r²SCAN+D3(BJ) predicts that SrLi2GeS2Se2 [C2] (under biaxial strain of +1% in the (001) plane) has an average high-frequency dielectric constant of 4.878 and an orientationally averaged refractive index in the long-wavelength limit of 2.208.
PBEsol gives Ba2CuNiO4 [C2/m] ((001) biaxial strain, ε_∥ = -3%, ε_⊥ = 0) a total magnetic moment per atom of 0.12 μ_B/atom.